Within PBEsol with ACBN0's U's, BiZn2VO6 (space group P-1) is found to have a mean ACBN0 U_p of the most electronegative anion of 6.4 eV.